| Compound | Space group | System | Functional | Result |
|---|---|---|---|---|
| NbSr₂Rb₃O₆ | C2/m | - | r2SCAN+rVV10 | ΔHf -2.58 eV per atom |
| Sr2GdRuO6 | P21/c | interstitial He | r2SCAN meta-GGA | net spin moment change of the simulation cell after inserting one helium atom 0.00 μ_B |
| AlRuFe₂Sc₂(010) | Cmcm | - | r2SCAN meta-GGA | surface energy 1.64 J/m2 |
| LiTi9Ta4NS25 | P3 | - | r2SCAN meta-GGA | shear modulus 24 GPa; Young's modulus (Y) 57 GPa |